DFT results

Compound  Symmetry  Case  Method  Remark  Result
WCr2P3(11-20)  P-6m2, no. 187  6.2 Å slab  DFT-r2SCAN  doubtful  γ_surf 2.53 J m⁻²
In3AsSb2  Cm, no. 8  neutral antimony monovacancy (V(Sb)), 30-atom simulation cell, with respect to the elemental phases  DFT-PBE  doubtful  formation energy E_f 2.05 eV
Sb4S3SeTe2  -  neutral tellurium-on-antimony antisite defect (Te(Sb)) (site 1 of 4) in a sheet, periodic cell with 20 atoms  DFT-PBEsol  -  calculated largest eigenvalue gap in the neighborhood of the Fermi level 0.280 eV; calculated ε(lowest unoccupied) − ε(highest occupied) 0.000 eV
HfTiS2Se2  Pm, no. 6  bismuth atom occupying a selenium lattice site (Bi(Se)) (next to 1 Hf and 2 Ti), site fraction 1/8  DFT-PBEsol  -  DOS near EF (about ±0.4 eV) 0.415 states/eV per atom